BEEF-vdW gives Ti8C4N (R-3m) a DOS within ~0.4 eV of EF of 0.467 states/eV per atom.
DFT-r2SCAN predicts that LaRhPd2Al4 (R-3m) has a DOS within ~0.4 eV of EF of 0.446 states/eV per atom.